## a-InGaZnO4 obtained at a quenching rate of 3 K ps⁻¹, O atom (neighbours Ga at 1.89 Å (which has 5 O), Zn at 2.05 Å (4 O), Zn at 2.10 Å (5 O), In at 2.19 Å (4 O)), non-defective cell, melt-quench realization 7, spectrum broadened by 1 eV, photon energies calibrated using the experimental ZnO peak
r²SCAN with a full core hole results
remark: such values missed their lab check; a learned potential made the glass
rising-edge energy at 0.25 Mb in the O K-edge absorption spectrum: 531.71 eV
normalized first moment of the O K-edge XAS spectrum over 528–548 eV: 538.56 eV
energy position of peak 1 of 2 in the O K-edge X-ray absorption near-edge structure: 534.9 eV
energy position of oxygen K-edge XANES peak 2 of 2: 542.6 eV

## NiAl (Pm-3m), Cd migration by the vacancy mechanism, on Al's site, paired with a vacancy of Al
optB86b-vdW on r²SCAN geometries results
remark: not checked against measurements; in the lowest pair an atom of Ni has filled the Al vacancy and left its own site empty
binding energy of the solute–vacancy pair (positive values mean binding): 0.26 eV